Simulation summary

formula & symmetry & case & theory & remark & result \\
\hline
orthorhombic sodium hexafluoroplumbate (Na₂PbF₆) & Immm & - & r2SCAN+rVV10 & - & total magnetic moment per atom 0.00 μ_B/atom \\
HfN on 1.8 nm HfO2 and 0.7 nm SiO2, cap plane with 2 Zr, oxygen plane with 3 vacant, contact plane with 4 vacant & - & - & VASP (PBE) & - & V_GS(th) 0.179 V; log10 gate leakage -3.35 A/cm²; channel sheet density N_s 8.04 10¹²/cm²; effective work function φ_eff 4.38 eV \\
orthorhombic thallium cadmium triiodide (TlCdI₃) & Pnma & - & r2SCAN+rVV10 & - & calculated E_g^dir 2.50 eV \\
PdPt5Sn2 & I4mm & (101) surface & r²SCAN & - & E_surf 1.59 J/m² \\
F–Si–O–Si(O)–NH₂ dimer under −1% strain & - & - & Quantum ESPRESSO (PBE, equivalent core) & - & left-atom Si 2p BE shift 2.18 eV; Si 2p binding energy shift of the right atom 2.10 eV \\
10^19.84 cm⁻³ Ga-doped germanium grown at a temperature of 880 °C & - & - & VASP (PBEsol with hybrid band edges) & - & log₁₀ of the free-hole density n_h in cm⁻³ 19.84; compensating charge density (log10 of the value in cm⁻³) 12.57; μ − μ_sat -0.533 eV \\
BaBi2O6 & P-31m & - & r²SCAN & - & E_form -1.50 eV atom⁻¹ \\
trigonal MgIBr & P-3m1 & - & r2SCAN+rVV10 & - & calculated ΔE (lowest direct gap − fundamental gap, free-standing 1L) 0.00 eV; monolayer ionization potential 6.49 eV; ΔE_vac across an isolated layer 0.00 eV; calculated band gap shift of the free-standing single layer relative to the bulk 0.41 eV; net sheet magnetisation of a free-standing layer 0 μB per nm² \\
rhombohedral MgLiF₃ & R3c & (02-21) slab & r²SCAN & - & E_surf 0.94 J/m² \\
tetragonal Pb₂Rh₂Cs & I4/mmm & (001) slab, another termination & GGA-PBE & - & E_surf 0.42 J/m² \\
CaThGe3 & Cmcm & - & r²SCAN & - & cell volume per atom 23.4 Å^3/atom \\
GaAs doped to 10^18.8 cm⁻³ with zinc, grown at 475 °C in 10^−1 bar of hydrogen with the anion chemical potential a fraction 0.33 of the way from the anion-poor to the anion-rich limit, and subsequently annealed at 475 °C & - & - & VASP (PBEsol with hybrid band edges) & in holes, at the solubility limit & log10 of the doping limit in cm⁻³ 18.70 \\